Computed values

La2PdAgGe2 (P-6m2, hexagonal), (11-20) facet, 6.6 Å film by HSE06 → work function 3.78 eV
WRu5, slab cut parallel to the (10-10) plane, about 8 Å thick ({11-20} on the underlying hexagonal axes) by r²SCAN → work function 4.39 eV